First-principles data

Task: estimate the hybrid DFT (HSE06) result for RhSnTe (P2_1/c, monoclinic) ((010)-plane biaxial strain: +3%).
Answer: cell parameter a 6.876 angstrom, cell parameter along the b axis 6.502 angstrom, c lattice constant 6.969 angstrom, density 8.376 g cm⁻³, average nearest-neighbour interatomic distance 2.633 angstrom and min. Te–1NN distance 2.684 angstrom

Q: What does r²SCAN+D3(BJ) give for CTe2 (Cmce) (at 4 GPa)?
A: The cell parameter a is 5.967 angstrom, the cell parameter along the b axis is 5.807 angstrom, the c lattice constant is 8.731 angstrom, the density is 5.867 g cm⁻³, the average nearest-neighbour interatomic distance is 1.918 angstrom and the Te-site bond distance averaged over the first neighbor shell is 1.918 angstrom.

Q: What does DD-r²SCANH give for Rb2FeF5 (P4/mmm, tetragonal) (ε_[001] = +3%, uniaxial)?
A: The theoretical E_gap is 9.2 eV.

Q: What does MACE-MPA-0 (machine-learned potential) give for VCu3 (Pm-3m, cubic)?
A: The polycrystalline P-wave velocity is 4.797 km s⁻¹, the S-wave velocity of the polycrystalline material is 2.339 km s⁻¹ and the Debye temperature derived from elastic moduli is 334.8 K.

In experiments on Zn3P2 (P42/nmc), the band gap is 1.5 eV.
Q: What does hybrid DFT (HSE06) give for α-Zn3P2?
A: The theoretical E_gap is 1.2 eV.

Q: What does DFT-PBEsol give for Hf3SnO2 (C2/m, monoclinic)?
A: The Debye temperature derived from elastic moduli is 334.2 K.

Task: estimate the DFT-PBEsol result for InGa3AsSb3 (Amm2, orthorhombic) (remark: doubtful).
Answer: extinction coefficient k at 589 nm 1.823

Q: What does hybrid DFT (HSE06) give for Mn2Pd4InBi (R-3m, rhombohedral)?
A: The density of states within about 0.2 eV of the Fermi energy is 0.286 states/eV per atom, the spin polarisation of the electronic states near the Fermi level is -8.65 % and the largest local magnetic moment (spin contribution) is 4.526 μ_B.

Q: What does DFT (r2SCAN) give for V2WN3 (P3, trigonal) ((0001)-plane biaxial strain: +2%)?
A: The cell parameter a is 5.088 angstrom, the c lattice constant is 5.407 angstrom, the density is 8.979 g cm⁻³, the average nearest-neighbour interatomic distance is 1.994 angstrom, the min. V–1NN distance is 1.935 angstrom and the maximum distance from V to its first-shell neighbors is 2.089 angstrom.

Task: estimate the DFT (LDA) result for RbCuSe (P6_3/mmc, hexagonal).
Answer: average volume per atom 24 Å³/atom

Task: estimate the SOGGA result for InGaCrAlO6 (R3) (spins parallel).
Answer: largest local magnetic moment (spin contribution) 2.773 μ_B

Q: What does SevenNet-0 (machine-learned potential) give for FeCo3Zn4 (P4/mmm, tetragonal) ((001)-plane biaxial strain: -3%)?
A: The E(ε) − E(0) is 15.75 meV/atom and the average in-plane stress (tensile positive) is -7.708 GPa.

Task: estimate the hybrid DFT (HSE06) result for Cs2ReF6 (P-3m1, trigonal) ((0001)-plane biaxial strain: +0.75%).
Answer: theoretical E_gap 4.2 eV

Task: estimate the SevenNet-0 (machine-learned potential) result for Sr2MgSO6 (Fm-3m, cubic).
Answer: ΔE_f -2.1 eV atom⁻¹

Task: estimate the OFR2 result for Ta2TiSi2C5 (P3m1) (at 5 GPa).
Answer: average volume per atom 12 Å³/atom

Q: What does rVV10 give for Ge2H12Al2N2 (P2_1/c, monoclinic)?
A: The theoretical smallest direct gap is 3.345 eV.